{"compound": "densified amorphous SiO2", "system": "one Ar atom", "method": "rev-vdW-DF2 on r2SCAN+rVV10 geometries", "remark": "not checked against measurements; the glass is a bond-switching model", "dissolution energy at the most favourable site (referenced to the free gas, negative for binding, 5-cell median) [eV]": 0.12}